Task: estimate the PET-OMat-S (machine-learned potential) result for AlMnSi (space group P4/nmm, no. 129) (remark: without LO-TO splitting).
Answer: ω_max(Γ) 417 1/cm

Task: estimate the r2SCAN meta-GGA result for NiCaF6 (space group R-3, no. 148) (+3.6% isotropic strain within the (11-20) plane).
Answer: optical absorption threshold at 10 per micron 2.845 eV, 589 nm extinction coefficient 0.004, refractive index at 193 nm 0.040 and 193 nm extinction coefficient 0.218

Task: estimate the TASK result for cinnabar-type mercury selenide ([11-20]–[1-100] shear strain: +3.6%).
Answer: optical absorption threshold at 10 per micron 2.659 eV, R at 589 nm 28.98 %, refractive index at 589 nm 3.329, 589 nm extinction coefficient 0.098, refractive index at 193 nm 1.082 and 193 nm extinction coefficient 1.399
When unstrained HgSe (F-43m) is measured, the refractive index is 3.46 (at 589 nm).

Task: estimate the r2SCAN meta-GGA result for Ga2In2Au7 (space group C2/m, no. 12) (10 GPa) (remark: doubtful: the cell's symmetry or starting geometry may have kept it from a lower structure).
Answer: DOS within ~0.4 eV of E_F 0.239 states/eV per atom

Q: What does HSE06+D3 give for chloroform (space group P6_3, no. 173) (3 GPa)?
A: The calculated VBM–CBM gap is 6.63 eV.

Q: What does HSE06 hybrid DFT give for Ga5BN5P (space group Cm)?
A: The calculated E_g (direct) is 0.832 eV.

Q: What does DFT-LDA give for NiIrMnTa (space group Pmmm, no. 47)?
A: The DOS within ~0.2 eV of E_F is 0.791 states/eV per atom, the ⟨v_F⟩ is 3.477 10⁵ m/s, the spin polarisation of the electronic states near the Fermi level is 7.17 % and the max. atomic spin moment m_s is 1.311 μB.

Q: What does r2SCAN meta-GGA give for Bi2In3Au9Sb (space group R3, no. 146) (2 GPa)?
A: The DOS within ~0.4 eV of E_F is 0.321 states/eV per atom.